{"formula": "Sb3Sc5", "sg": "Pnma, #62", "case": "(011) surface", "xc": "BEEF-vdW, on RPBE's structures", "adsorption energy of O by BEEF-vdW [eV]": -3.74}
{"formula": "Fe2Co21B6", "sg": "Fm-3m", "case": "(111) surface", "xc": "BEEF-vdW, on RPBE's structures", "adsorption energy of O by BEEF-vdW [eV]": -0.88}
{"formula": "Ga4Pd3Y2", "sg": "Pbcn, #60", "case": "(110) surface, slab: large", "xc": "BEEF-vdW, on RPBE's structures", "adsorption energy of O by BEEF-vdW [eV]": -2.44, "adsorption energy of CO by BEEF-vdW [eV]": -1.63, "adsorption energy of O less that of CO by BEEF-vdW [eV]": -0.80}
{"formula": "Co2NZr4", "sg": "Fd-3m, #227", "case": "(111) surface", "xc": "BEEF-vdW, on RPBE's structures", "adsorption energy of O by BEEF-vdW [eV]": -2.85}
{"formula": "MnGa4", "sg": "Im-3m", "case": "(110) surface", "xc": "BEEF-vdW, on RPBE's structures", "adsorption energy of O by BEEF-vdW [eV]": -0.44}
{"formula": "HfTa4C5", "sg": "I4/m", "case": "(001) surface, slab: large", "xc": "BEEF-vdW, on RPBE's structures", "adsorption energy of O by BEEF-vdW [eV]": -0.38}
{"formula": "ErPPd", "sg": "Pnma, #62", "case": "(210) surface", "xc": "BEEF-vdW, on RPBE's structures", "adsorption energy of O by BEEF-vdW [eV]": -0.68, "adsorption energy of OOH by BEEF-vdW [eV]": 2.27, "adsorption energy of O less that of OOH by BEEF-vdW [eV]": -2.95}
{"formula": "L10 GaMn", "case": "(101) surface", "xc": "BEEF-vdW, on RPBE's structures", "adsorption energy of O by BEEF-vdW [eV]": -0.42, "adsorption energy of N by BEEF-vdW [eV]": 0.12, "adsorption energy of N less that of O by BEEF-vdW [eV]": 0.53}
{"formula": "Mn4FeGe3", "sg": "P-31m", "case": "(0001) surface", "xc": "BEEF-vdW, on RPBE's structures", "adsorption energy of O by BEEF-vdW [eV]": -0.53}
{"formula": "RhZr", "sg": "Cmcm, #63", "case": "(010) surface", "xc": "BEEF-vdW, on RPBE's structures", "adsorption energy of O by BEEF-vdW [eV]": -2.12}
{"formula": "Hf2SbSc", "sg": "Cmcm, #63", "case": "(010) surface", "xc": "BEEF-vdW, on RPBE's structures", "adsorption energy of O by BEEF-vdW [eV]": -1.75}
{"formula": "Fe5Co4", "sg": "I4/mmm", "case": "(110) surface", "xc": "BEEF-vdW, on RPBE's structures", "adsorption energy of O by BEEF-vdW [eV]": -0.77}